Computed values

| crystal | symmetry | theory | Vzz(Cl) [10²¹ V/m²] | field-gradient asymmetry (Vxx − Vyy)/Vzz at the Cl nucleus | pure quadrupole resonance frequency of ³⁵Cl [MHz] | ³⁵Cl nuclear quadrupole coupling constant [MHz] |
|---|---|---|---|---|---|---|
| rhombohedral PdHgCl6 | R-3c | r2SCAN+rVV10 | 26.90 | 0.50 | 27.63 | 53.13 |